Calculated properties

Q: What does r2SCAN+D3(BJ) give for C16H22N2O4S (space group P1) (at 2 gigapascals)?
A: The CBM effective mass is 0.94 m0.